Tantalum incorporated on the zirconium sublattice in GeNi₂SbZr₂ [Fdd2, orthorhombic] (1-in-8 replacement) was studied in r2SCAN meta-GGA, where its substitution energy equals 2.14 eV. Cobalt incorporated on the titanium sublattice in InNTi₂ [P6₃/mmc, hexagonal] (1-in-16 replacement) was studied in r2SCAN meta-GGA, where its substitution energy equals 2.61 eV. Barium incorporated on the rubidium sublattice in CdCl₆Rb₂Sn [R3̄, rhombohedral] (1-in-8 replacement) was studied in PBEsol+D3(BJ) (remark: doubtful: it includes the strain energy of another functional's geometry), where its substitution energy equals -0.74 eV. Magnesium incorporated on the tantalum sublattice (site 2 of 2) in TaSe₃ (tantalum triselenide) [P2₁/m, monoclinic] (1-in-8 replacement) was studied in HSE06 hybrid DFT (remark: doubtful: it includes the strain energy of another functional's geometry), where its substitution energy equals 2.05 eV. Aluminum incorporated on the tin sublattice in Cu3Au-type Ni₃Sn (1-in-8 replacement) was studied in LAK (remark: doubtful: it includes the strain energy of another functional's geometry), where its substitution energy equals -1.03 eV. Within HSE06 hybrid DFT, lead incorporated on the tin sublattice (3-fold site) in SSnTe [R3m, rhombohedral] (1-in-8 replacement) (remark: doubtful: it includes the strain energy of another functional's geometry) is found to have a substitution energy of 0.61 eV. Within rVV10, indium incorporated on the bismuth sublattice (next to 2 S and 4 Te) in Bi₂SSb₄Te₈ [P1, triclinic] (1-in-4 replacement) is found to have a substitution energy of -0.01 eV. Within r2SCAN meta-GGA, yttrium incorporated on the hafnium sublattice (3-fold site) in AsBiHf₄P₂ [P6̄m2, hexagonal] (1-in-16 replacement) is found to have a substitution energy of -0.64 eV.